Calculated properties

HSE06 gives a neutral Li-on-Cd antisite (site 3 of 3) in RbLiCd3O4 (Cm) (27-atom cell) a calculated maximum bandgap in the neighbourhood of the Fermi energy of 1.417 eV, a calculated energy of the lowest unoccupied state relative to the highest occupied state of 0.829 eV, a net spin magnetization integrated over the cell of 1 Bohr magnetons and a maximum local spin moment of 0.624 Bohr magnetons. PBEsol predicts that a (0001)-oriented Ag$_{7}$Pd$_{2}$ surface (P$\bar{3}$1m) (20.8 Å film) has a work function of 4.61 eV. HSEsol predicts that a (11$\bar{2}$0)-oriented AgAl$_{7}$ surface (R$\bar{3}$m) (7.2 Å film) has a density of states within about 0.2 eV of the Fermi energy of 0.326 states/eV per atom. PBEsol predicts that CuHg2AlS4 (I-4) has a compression modulus of 73 GPa.